Calculated properties

O/Ru(10-10) at a coverage of 2.2 atoms/nm², recoil ejection of O from the surface, outermost surface O, 3-fold coordinated to Ru, one run after a 6.315 eV kick straight out along the normal, lateral cell area 0.92 nm², 0 K by r²SCAN molecular dynamics => magnetic moment within the O's atomic spheres (at 6.38 fs) 0.01 μB, magnetic moment within the O's atomic spheres (at 14.24 fs) 0.83 μB, magnetic moment within the O's atomic spheres (at 24.53 fs) 1.12 μB, magnetic moment within the O's atomic spheres (at 37.46 fs) 1.28 μB, magnetic moment within the O's atomic spheres (at 55.93 fs) 1.38 μB, magnetic moment within the O's atomic spheres (at 76.79 fs) 1.42 μB